Within PBE0-D3(BJ)//ωB97X-D3(BJ), gaseous WO2Me⁻ (singlet, anion of: methyldioxotungsten) is found to have a singlet–triplet electronic energy gap (E_T − E_S) of 0.23 eV.
the reaction HCl* → Cl* + H* on Ni/Si-terminated NiSi(111) precovered with 3.5 Cl per nm² (in-plane cell area 1.16 nm²) was studied in rev-vdW-DF2 (remark: this method missed its lab check on clean surfaces' barriers; the layer rearranges into a higher form than its reference, and a lower one may exist), where its reverse activation barrier from the separately adsorbed products equals 1.19 eV.
the reaction SiF2I* → SiF2* + I* on Si-terminated Mo3Si(110) was studied in rev-vdW-DF2, where its length of the breaking Si-I bond in the transition state equals 3.94 angstrom, its imaginary frequency of the transition state (magnitude, rigid slab) equals 23 cm-1, its net Bader charge of the adsorbate at the transition state equals -0.43 e and its zero-point energy contribution to the forward activation barrier equals -0.01 eV.
The ligand transfer F* + SiCl4 → Cl* + SiFCl3, which hands Cl to a top Al atom (originally bonded to 5 F) on α-AlF3(01-12) at the pentacoordinated surface site (surface area of 1.92 nm² per cell) was studied in r²SCAN+rVV10 (remark: the ligand ends on another atom), where its Cl-Al distance in the product between the atoms that were meant to bond equals 3.82 Å.
A Ti atom (bonded to 1 O at 1.89 Å and 5 N at 2.05 to 2.16 Å; bonded to the added O; in the electrode's outer plane) at interstitial O (1.7 Å into the amorphous HfO2 from the electrode's outer plane) in a stack of amorphous HfO2 capacitor with TiN(001) electrodes was studied in r2SCAN (remark: one small model of the interface; the stack has a lower, rebuilt form; includes a wider rearrangement of the stack; atoms move off their sites), where its ground-state Bader charge of Ti equals 1.95 e.
Within r2SCAN, an O atom (bonded to 2 In and 1 Ga; 3.76 Å from the defect) at an O vacancy (charge +2; the missing O was bonded to 1 In and 2 Ga; nearest metals In at 1.8 Å, Ga at 2.1 Å, Ga at 2.9 Å, Zn at 3.2 Å and Ga at 3.3 Å) in amorphous oxide with a metal composition of In:Ga:Zn = 1:2:1 (remark: not checked against measurements; a learned potential made the glass; without the cell's charged background, about 0.2 eV higher per unit of positive charge; with the core hole its sign may differ) is found to have an initial-state contribution to the O 1s binding energy shift from the average over O atoms in the defect-free film of -0.11 eV and an initial-state contribution to the O 1s binding energy shift, referenced to the same atom with no defect present of -0.05 eV.
Pd on Si's site in 4H-SiC (P63mc) (4H polytype, hexagonal (h) Si site, charge -1, 3 unpaired electrons) was studied in r2SCAN, where its smallest eigenvalue of the on-site force-constant matrix of Pd equals 13.5 eV/Å², its Pd self-force constant in the principal direction of intermediate stiffness equals 13.6 eV/Å² and its maximum principal value of the onsite force-constant tensor Φ_ii of the palladium atom equals 13.6 eV/Å².
Within r²SCAN+rVV10, one HCl molecule in porous organosilicate glass (SiCOH) with two methyl groups to three Si (modelled as Si27C18O45H54) (at one cell's lowest site, centred 2.91 Å from the nearest atom of the undisturbed glass, closest contact H to O 1.86 Å) (remark: not checked against measurements; the glass is a bond-switching model) is found to have a dissolution energy (referenced to the free gas, negative if favorable) of -0.45 eV and a ZPE correction to E_sol of 0.05 eV.
The initial uptake of methoxo(methyl)bis(methylcyclopentadienyl)hafnium after the inhibitor butanal (100 Pa; a full layer wherever it stays) on bare W(110) vs. amorphous Si3N4, NH2 and NH densities 4.3 and 4.3 nm⁻² (precursor gas at 10 Pa) was studied in transition-state theory on optB88-vdW//r²SCAN+rVV10 (no better than guessing on published processes) (remark: r2SCAN+rVV10 missed its lab check on sticking probabilities; first steps on ideal surfaces, not a film's selectivity; one patch of a glass that a learned potential made; the slab has a lower form; this approach missed its lab check on selectivity; uptake on W(110) may be too high), where its log10 uptake rate on W(110) minus log10 uptake rate on Si3N4 at 150 °C equals -12.3, its log10 uptake rate on W(110) minus log10 uptake rate on Si3N4 at 250 °C equals -9.8 and its log10 uptake rate on W(110) minus log10 uptake rate on Si3N4 at 350 °C equals -8.1.
the Σ5 (310)[001] symmetric tilt grain boundary in diamond-cubic Si was studied in HSE06 (remark: from thin grains and few k-points, so it can be tenths of an eV off), where its calculated E_g equals 1.50 eV, its E_HO − E_VBM(bulk) equals -0.22 eV and its lowest empty level referenced to the bulk CBM equals 0.14 eV.
Ruddlesden-Popper Sr3Ti2O7 with 2 Ti replaced by Hf per 2 formula units (lowest arrangement found, stress-free, space group Cc) was studied in r²SCAN+rVV10 (remark: not checked against measurements), where its effective coordination number of Ti equals 5.8, its maximum deviation of titanium from its ideal crystallographic position equals 0.10 angstrom, its mean Hf–X distance (X = bonded atom) equals 2.058 angstrom, its shortest Hf bond length equals 2.038 angstrom, its effective coordination number of Hf equals 6 and its maximum deviation of hafnium from its ideal crystallographic position equals 0.04 angstrom.
Within r2SCAN, an O atom (bonded to 2 Ga and 1 Zn; 2.66 Å from the defect) at interstitial H (charge -1; as H on metal; nearest metals Zn at 1.6 Å, In at 2.0 Å, Zn at 2.5 Å, Zn at 2.5 Å and Ga at 3.0 Å) in InGaZnO4 in the amorphous phase (remark: not checked against measurements; a learned potential made the glass; usually not the lowest form at this charge; without the cell's charged background, about 0.2 eV higher per unit of positive charge; with the core hole its sign may differ) is found to have an initial-state contribution to the O 1s binding energy shift from the average over O atoms in the defect-free film of 0.31 eV and an initial-state contribution to the O 1s binding energy shift, referenced to the same atom with no defect present of -0.23 eV.
Within r²SCAN+rVV10//rev-vdW-DF2, NbI4 (Cmc2_1, no. 36) (remark: not checked against measurements) is found to have a harmonic formation enthalpy at 298 K relative to solid Nb and gaseous I2 at 1 bar of -0.880 eV atom⁻¹.
the gas-phase reaction cyclo[C(CHCH3)CHCHCHCH] → cyclo[C(CHCH2)CHCHCHCH] + H was studied in a collision-limit estimate on ωB97M-V//PBE0-D3(BJ) with Lindemann falloff (remark: not checked against measurements), where its log₁₀ k_ub (s⁻¹), upper bound at T = 300 °C and p(N2) = 100 Pa equals -13.4.
Within r²SCAN+rVV10//rev-vdW-DF2, the reaction SiF3* → SiF2* + F* on Si-terminated Mo5Si3(110) (remark: the same calculation in rev-vdW-DF2 missed its lab check) is found to have an intrinsic activation energy of the surface step, from the adsorbed reactant of 0.65 eV.
An Ag dopant on a Cu site in cuprite (Cu2O) was studied in HSE06, where its stable dopant charge state q (the only one) equals 0.00 e.
the aqueous-phase conversion of [TaF(OH)5]⁻ to [TaF2(OH)4]⁻ by HF with release of H2O was studied in ωB97M-V/SMD//B3LYP-D4 with 12 explicit outer waters (remark: not checked against measurements, and ωB97M-V/SMD's mean absolute error on binding constants is 1.8 log units), where its base-10 logarithm of the equilibrium constant at 25 °C equals 6.6 and its ΔG°_rxn(25 °C) equals -37.8 kJ/mol.
Within LAK on r²SCAN geometries, an O atom (bonded to 2 Ga and 1 Zn; 2.59 Å from the defect) at an O vacancy holding one H (charge +1; as H on metal; the missing O was bonded to 1 In and 3 Ga; nearest metals Ga at 1.6 Å, Ga at 2.3 Å, In at 2.4 Å, Ga at 2.5 Å and Ga at 3.1 Å) in amorphous oxide with a metal composition of In:Ga:Zn = 1:3:2 (remark: such values missed their lab check; a learned potential made the glass; the sign means little, as η is near 1) is found to have a ¹⁷O NMR quadrupolar coupling parameter C_Q of -5.28 MHz.
c-[C(O)CH2CHCHCHCHCH2CH]* + O* → c-[C(O)CH2CHCHCHCHCHCH]* + OH* on Cu(111) was studied in optB88-vdW//rev-vdW-DF2 (remark: not checked against measurements), where its reaction energy with each species adsorbed separately equals -0.47 eV.
Within HSE06, a W dopant on an Al site in wurtzite AlN (chemical potentials referenced to the elemental phases) (remark: a hybrid suits this metal reservoir poorly; not checked against measurements) is found to have a formation energy at the VBM for charge state -1 of 11.23 eV and a formation energy at the VBM for charge state -2 of 16.34 eV.
the Σ3 (110) twist grain boundary in fcc Ag was studied in r2SCAN (remark: this method missed its lab check; a lower structure may exist), where its grain boundary formation energy equals 0.451 J m⁻² and its excess volume per unit area equals 0.37 angstrom.
Within r²SCAN+rVV10, W(110) + 7.1 Cl/nm² (adsorbed on the bare surface) (surface area of 0.85 nm² per cell) (remark: from a provisional projection) is found to have a bond-averaged Cl-W ICOHP for added Cl atoms with W coordination number 3 of -2.08 eV and a mean ICOBI per Cl–W bond, added Cl with 3 W neighbors of 0.29.
An O atom (bonded to 2 In and 2 Ga; to 2 In and 1 Ga without the defect; 3.47 Å from the defect) at an O vacancy (charge +2; the missing O was bonded to 1 Ga and 2 Zn; nearest metals Zn at 2.4 Å, Ga at 2.5 Å, Zn at 2.7 Å, Zn at 3.0 Å and Zn at 3.4 Å) in amorphous oxide with a metal composition of In:Ga:Zn = 5:1:3 was studied in r2SCAN (remark: not checked against measurements; a learned potential made the glass; includes a lasting rearrangement of the glass; without the cell's charged background, about 0.2 eV higher per unit of positive charge; with the core hole its sign may differ), where its initial-state contribution to the O 1s binding energy shift from the average over O atoms in the defect-free film equals 0.39 eV and its initial-state contribution to the O 1s binding energy shift, referenced to the same atom with no defect present equals 0.25 eV.
the gas-phase ion-pair formation e⁻ + SiPh(OMe) → SiPh⁺ + OCH3⁻ + e⁻ was studied in CCSD(T)//ωB97X-D3(BJ) (remark: not checked against measurements), where its thermochemical threshold E_th(0 K) equals 9.79 eV.